Computed values

formula & space group & theory & Fe–N nearest-neighbor distance [Å] & Li–N nearest-neighbor distance [Å] \\
\hline
Li$_6$FeN$_4$ & P4$_2$/nmc, tetragonal & DFT-r2SCAN & 1.75 & 1.97 \\